Computed values

| crystal | symmetry | theory | calculated smallest direct gap [eV] |
|---|---|---|---|
| monoclinic PbCd₅Se₆ | C2/m, monoclinic | SCAN+rVV10 | 0.930 |